Computed values

TASK run on an O vacancy near the interface of monoclinic ZrO2(001) on amorphous SiO2, 3.5 Å into the monoclinic ZrO2 from interface 2, at a site bonded to 3 Zr (remark: one site in one model; a nearby site is lower; a lower state of another sort isn't counted; the same calculation in HSE06 missed its lab check) finished: transition level above valence band of monoclinic ZrO2 (+1/0) = 3.77 eV